Computed values

* single Co atom on freestanding 1H-WSe2 monolayer with two adjacent Se column vacancies (four Se atoms missing), at the transition state for crossing the sheet: r²SCAN+rVV10 distance from the sheet's mid-plane 0.00 Å, Bader charge of Co -0.34 e, Hirshfeld moment of Co 1.02 μB, net spin moment 1 μB, shortest Co-W distance 2.22 Å, shortest Co-Se distance 2.60 Å